SnPb4SeS4 (Imm2); PBE (remark: doubtful: the gap is so narrow that the bands may be inverted); conduction-band effective mass: 0.12 m_0
Al2Ga3PAs4 (Cm); PBE; conduction-band effective mass: 0.07 m_0